DFT results

- rhombohedral In4NP2As in #160, at p = 4 GPa: v2-sregTM density of electronic states g(E) within roughly 0.2 eV on either side of the Fermi level 0.070 states/eV per atom
- monoclinic W4S7Se in #8: r2SCAN+D3(BJ) minimum optical phonon frequency ω_min at the Γ point (imaginary modes negative) 25.07 cm⁻¹
- orthorhombic LaYOs2Ge2Si4 in #38: DFT-PBEsol minimum optical phonon frequency ω_min at the Γ point (imaginary modes negative) 91.40 cm⁻¹
- HfAs2O6F2 in P-3m1: DFT (r2SCAN) theoretical E_g^dir 4.680 eV
- FePtPdNi5 in P4/mmm: hybrid DFT (HSE06) volume 12 A^3/atom
- tetragonal Al5NP4 in #82: MGGAC theoretical VBM–CBM gap 2.3 eV
- orthorhombic LiTlCl2 in #63: hybrid DFT (HSE06) volume 26 A^3/atom
- rhombohedral Zr2AuAl3 in #166: r2SCAN+SOC density of electronic states g(E) within roughly 0.2 eV on either side of the Fermi level 0.656 states/eV per atom
- antiperovskite Cr3PtN: DFT-PBEsol (remark: not the ground state; doubtful; without LO-TO splitting) ω_max(Γ) 670 cm⁻¹
- tetragonal CsGaS2 in #140: DFT-PBEsol E_f -1.0 eV/atom
- orthorhombic Sn2OFBr in #67, +3.6% shear, axes [010] and [001]: r2SCAN+D3(BJ)-ATM static k value 42
- tetragonal AlB2N3 in #115, at p = 1.5 GPa: MS1 volume 7 A^3/atom
- orthorhombic magnesium titanium trioxide in #36: DFT (r2SCAN) (remark: doubtful) electron band mass 2.12 m_e
- R-Nb2O5 in C2/m, -2% uniaxial strain along [010]: GLLB-SC theoretical VBM–CBM gap 4.7 eV [experiment: unstrained Nb2O5 (orthorhombic, Pbam): band gap = 3.5 eV]
- monoclinic K3RbLi2Bi2 in #6: hybrid DFT (HSE06) calculated density 3.415 g/cm³, average nearest-neighbor distance 3.213 angstrom, lattice parameter a 6.885 angstrom, b-axis lattice constant 6.437 angstrom, c-axis length 7.120 angstrom, conventional unit-cell parameter β 102.0 degrees
- tetragonal SrCuBi in #109: DFT (r2SCAN) minimum optical phonon frequency ω_min at the Γ point (imaginary modes negative) 46.42 cm⁻¹
- tetragonal Zr4CdGa in #97: DFT-PBEsol density of electronic states g(E) within roughly 0.2 eV on either side of the Fermi level 1.000 states/eV per atom, G_VRH 39.82 GPa, aggregate Young's modulus Y (VRH) 106.5 GPa, stiffness matrix element C11 155.8 GPa, stiffness matrix element C12 71.55 GPa, stiffness matrix element C13 97.50 GPa
- Sc2AsSe in P4/mmm: TM E_f -1.6 eV/atom
- rhombohedral Ti2Nb2Ru in #166: hybrid DFT (HSE06) Θ_D (elastic) 363.2 K
- trigonal LiMgTeI in #156: DFT-PBEsol static k value 11
- ThOHF in R-3m: r2SCAN+D4 minimum optical phonon frequency ω_min at the Γ point (imaginary modes negative) 68.55 cm⁻¹, mean clamped-ion dielectric constant 4.041, isotropically averaged refractive index n(λ → ∞) 2.010, Δn (n_e − n_o) -0.316
- orthorhombic ZrHf3CN3 in #38: DFT-PBEsol volume 12 A^3/atom
- trigonal Al3AsSb2 in #156, under biaxial strain of -1.6% in the (0001) plane: MS0 volume 27 A^3/atom
- rhombohedral Zn5S2Se2Te in #160, under biaxial strain of +1.5% in the (10-10) plane: r2SCAN+D3(BJ) E(ε) − E(0) 3.788 meV per atom, average of the two in-plane principal stresses (tension taken as positive) 1.803 GPa